DFT results

Compound & Case & Theory & Remark & Segregation energy from the same sort of site in bulk TiSi2 (negative if bound) (most stable site) [eV] \\
\hline
substitutional Al (on Ti) at the (131) twin interface in Strukturbericht C54 TiSi$_2$ & 1.37 solute atoms per nm², with a the shortest axis and c the longest & PBEsol & not checked against measurements & -0.61 \\